Computed values

formula, system, theory, remark, result
an O vacancy with added 2 F near the interface of amorphous HfO2 on amorphous InGaZnO4, 5.7 Å into the amorphous HfO2 from interface 1, TASK, one site in one model; shallow levels aren't counted; includes a wider rearrangement of the stack, preferred charge state for a Fermi level at the valence band top of amorphous InGaZnO4 2 e; equilibrium charge state at EF = EC in a-InGaZnO4 0.00 e
hydroxylated monoclinic HfO2(-111) slab carrying 2.3 bridging and 2.3 terminal OH groups per square nanometer, "band of the O-H stretch of OH bonded to Hf (one mode per cell) at the reacting site before the step O-H* + Si2Cl6 → O-Si(SiCl3)Cl2* + HCl (SiCl3 = trichlorosilyl), in-plane cell area of 1.3 nm²", DFT-PBEsol, -, mean internuclear distance r of the bonds taking part in the stretch 0.972 Å